DFT results

D0a TaNi₃(100) on hexagonal cadmium(0001) by r²SCAN+rVV10 => interface separation energy 2.41 J/m², shortest interatomic distance across the interface 2.52 angstrom, V_CPD 1.03 eV